Simulation summary

1. amorphous InGaZnO₄ quenched at 3 K/ps, O atom (bonded to 3 In; 3.74 Å from the defect) at interstitial H (charge -1; as a hydroxyl; nearest metals Zn at 2.3 Å, Ga at 2.3 Å, In at 2.5 Å, Ga at 2.8 Å and In at 2.8 Å): HSE06 on r²SCAN geometries (remark: such values missed their lab check; a learned potential made the glass; it may ionize in a larger cell; metals trap two of the electrons, and in HSE06 such forms are almost never as stable as charge +1) ¹⁷O quadrupolar coupling constant C_Q 4.59 MHz